Simulation summary

orthorhombic silicon carbodiimide nitride (space group Aea2, #41), oxygen at an interstitial site (Oᵢ)
functional: hybrid DFT (HSE06)
remark: this charge state isn't settled
minimum O–N interatomic distance in charge state +1: 1.32 angstrom
minimum O–N interatomic distance in charge state 0: 1.46 angstrom
minimum O–Si interatomic distance in charge state -2: 1.68 angstrom

indium nitride, oxygen at an interstitial site (Oᵢ)
functional: DFT (r2SCAN)
minimum O–N interatomic distance in charge state +2: 1.29 angstrom
minimum O–N interatomic distance in charge state +1: 1.35 angstrom

gallium nitride, oxygen at an interstitial site (Oᵢ)
functional: DFT (r2SCAN)
minimum O–N interatomic distance in charge state +1: 1.35 angstrom
minimum O–N interatomic distance in charge state 0: 1.45 angstrom
minimum O–Ga interatomic distance in charge state -2: 1.91 angstrom

β-silicon nitride (space group P6₃/m, #176), oxygen at an interstitial site (Oᵢ)
functional: hybrid DFT (HSE06)
minimum O–N interatomic distance in charge state +2: 1.42 angstrom
minimum O–N interatomic distance in charge state +1: 1.29 angstrom
minimum O–N interatomic distance in charge state 0: 1.50 angstrom
minimum O–Si interatomic distance in charge state -2: 1.75 angstrom

ScAl7N8 (space group Cm), interstitial O, an ordered alloy
functional: hybrid DFT (HSE06)
minimum O–N interatomic distance in charge state +2: 1.24 angstrom
minimum O–N interatomic distance in charge state +1: 1.37 angstrom
minimum O–N interatomic distance in charge state 0: 1.48 angstrom
minimum O–Al interatomic distance in charge state -2: 1.84 angstrom